1. Pr2Pt3 (010) surface (#64): r²SCAN surface formation energy 1.13 J m-2
2. NaAg7Ta4Nb4O24 (100) surface (#107): r²SCAN (remark: may be polar) surface formation energy 1.14 J m-2
3. ThB12 (Fm-3m), (100) surface: r²SCAN surface formation energy 2.87 J m-2
4. Rh3SnBi2 (110) surface (#63): r²SCAN surface formation energy 1.12 J m-2
5. Ag4TeO5 (C2/c), (100) surface: r²SCAN (remark: may be polar) surface formation energy 0.57 J m-2
6. Pb7ZnTi12O32 (11-2) surface (#8): r²SCAN+rVV10 surface formation energy 0.69 J m-2
7. ZrVCo (101) surface (#38): r²SCAN surface formation energy 2.39 J m-2
8. SbPO4 (001) surface (#11): r²SCAN+rVV10 surface formation energy 0.29 J m-2
9. Zr2Ag3 (110) surface (#129): r²SCAN+rVV10 surface formation energy 1.69 J m-2
10. U2Ni21B6 (110) surface (#225), without spin polarization: RPBE surface formation energy 1.99 J m-2
11. Pd5Ge (001) surface (#12): RPBE surface formation energy 1.09 J m-2
12. Ag8Zn2Ga (C2/m), (51-1) surface: r²SCAN surface formation energy 0.90 J m-2
13. K2UOS3 (001) surface (#62): r²SCAN surface formation energy 0.30 J m-2
14. HgZn3Se4 (102) surface (#121): r²SCAN+rVV10 surface formation energy 0.47 J m-2
15. SrGa2As2 (001) surface (#10): r²SCAN surface formation energy 0.49 J m-2
16. Li3BaGe2 (001) surface (#12): r²SCAN surface formation energy 0.50 J m-2
17. RhSi (011) surface (#14): r²SCAN surface formation energy 1.68 J m-2
18. Cr2MnFeAl2 (P4mm), (001) surface: r²SCAN surface formation energy 2.25 J m-2
19. La2Cu2Ga (Cmmm), (010) surface: r²SCAN surface formation energy 1.01 J m-2
20. Ga2GeSe (I-42d), (112) surface: r²SCAN surface formation energy 0.76 J m-2
21. Bi4InSe7 (P-3m1), (0001) surface: r²SCAN+rVV10 surface formation energy 0.15 J m-2
22. Ni2GaS3 (33-1) surface (#9): r²SCAN surface formation energy 0.57 J m-2
23. matteuccite (NaHSO4·H2O), (021) slab: r²SCAN+rVV10 surface formation energy 0.38 J m-2
24. BaY2O2 (105) surface (#139): r²SCAN+rVV10 surface formation energy 0.78 J m-2